Pb9TiO11 (space group P4) was studied in HSE06, where its calculated band gap equals 2.41 eV. Within r²SCAN, Al3CsF18Si2 (space group #164) is found to have a calculated band gap of 8.23 eV. (NH4)2InCl5·H2O (space group Pnma) was studied in HSE06, where its calculated band gap equals 4.84 eV. Within HSE06, Ge17Se2 (space group #164) is found to have a calculated band gap of 0.66 eV. Be8InTe12Zn3 (space group #1) was studied in r2SCANh, where its calculated band gap equals 1.03 eV. As5B4Ga (space group #5) was studied in HSE06, where its calculated band gap equals 1.58 eV. Within HSE06, F3KPb (space group #62) is found to have a calculated band gap of 4.66 eV. BaSrSi2N4 (space group Pbca) was studied in r2SCAN+rVV10, where its calculated band gap equals 3.33 eV.